Calculated properties

At the r2SCAN meta-GGA level, a neutral Br vacancy (site 2 of 3) in La4Br5Cl in C2/m (30-atom cell, from the pure elements) shows a formation energy of 4.27 eV.
According to r2SCAN meta-GGA, a neutral vacancy on the Si sublattice (V_Si) (6-fold site) in monoclinic Hf₂ZrNi₄Si₄ in C2/m (33-atom cell, chemical potentials of the pure elements) (remark: doubtful: a label or description may not fit the structure that was computed) has a formation energy of 3.60 eV.
According to HSE06 hybrid DFT, a neutral Lu interstitial in Lu4Rh7Ge6 in Im-3m (34-atom cell, from the pure elements) (remark: doubtful: it includes the strain energy of another functional's geometry) has a formation energy of 4.44 eV.
According to r2SCAN meta-GGA, a neutral vacancy on the Cu sublattice (V_Cu) (4-fold site) in tetragonal CsCuBr₃ in I4/mmm (30-atom cell, chemical potentials of the pure elements) has a formation energy of 1.71 eV.